Simulation summary

crystal  symmetry  case  functional  result
orthorhombic Gd<sub>2</sub>AgSi<sub>3</sub>  Imm2  155Gd Mössbauer effect  r2SCAN  mean IS (vs. SmPd<sub>3</sub> source) 0.60 mm/s
cubic AuBe  P2<sub>1</sub>3  -  r2SCAN  free-carrier plasma energy without interband screening 5.29 eV; energy of the lowest-lying plasmon 15.59 eV; localized surface plasmon resonance quality factor −ε<sub>1</sub>/ε<sub>2</sub> at 633 nm 0.77; solar-weighted absorptance of an optically thick sample 34 %; luminous transmittance T<sub>lum</sub> for a 10 nm thin film 30 %; ⟨ε<sub>2</sub>^inter⟩ (800–2500 nm) 41
tetragonal Fe<sub>2</sub>Pd<sub>9</sub>Au  P4/mmm  -  r2SCAN  average Bader volume per Fe atom 10.7 Å^3; average Bader volume per Pd atom 15.4 Å^3; average Bader volume per Au atom 17.4 Å^3
monoclinic RbGeI<sub>2</sub>Br  Cm  -  r²SCAN+rVV10  principal EFG component V<sub>zz</sub> at the Br site 32.0 ×10²¹ V/m²; η of the EFG at Br 0.00; absolute value of the nuclear quadrupole coupling constant of bromine 239 MHz; highest NQR transition frequency for Br 119 MHz